First-principles data

Calculations on Ca5MgP4 (P21/m) with r2SCAN+rVV10 yield a calculated density of 2.38 g cm⁻³ and an atomization energy per atom of 3.99 eV/atom. With r2SCAN meta-GGA, we obtain for Pd2SrP2 (I4/mmm, No. 139) a calculated density of 6.78 g cm⁻³, an energy above the convex hull of competing phases of 6 meV/atom and a density of states at the Fermi level of 0.36 per eV per atom. With r2SCAN meta-GGA, we obtain for cubic perovskite CaCsH3 a calculated density of 3.00 g cm⁻³, an energy above the convex hull of competing phases of 6 meV/atom and an atomization energy per atom of 2.46 eV/atom. With r2SCAN meta-GGA, we obtain for NaCaYF6 (P3) a calculated density of 4.05 g cm⁻³, an energy above the convex hull of competing phases of -6 meV/atom and an atomization energy per atom of 5.49 eV/atom. Calculations on PdCa3S4 (C2/m, No. 12) with r2SCAN+rVV10 yield a calculated density of 3.40 g cm⁻³, an energy above the convex hull of competing phases of 120 meV/atom and an atomization energy per atom of 4.79 eV/atom. Calculations on NbAuHg2F6 (P-31m, No. 162) with r2SCAN+rVV10 yield a calculated density of 8.71 g cm⁻³, an energy above the convex hull of competing phases of 27 meV/atom, an atomization energy per atom of 4.00 eV/atom and a density of states at the Fermi level of 0.07 per eV per atom. With r2SCAN+rVV10, we obtain for Sn6ZrF16 (C2/c, No. 15) a calculated density of 4.78 g cm⁻³, an energy above the convex hull of competing phases of 16 meV/atom and an atomization energy per atom of 4.57 eV/atom. Calculations on Mo3Sn7Se6 (P-6m2, No. 187) with r2SCAN+rVV10 yield a calculated density of 6.88 g cm⁻³, an energy above the convex hull of competing phases of 72 meV/atom, an atomization energy per atom of 4.01 eV/atom and a density of states at the Fermi level of 0.30 per eV per atom.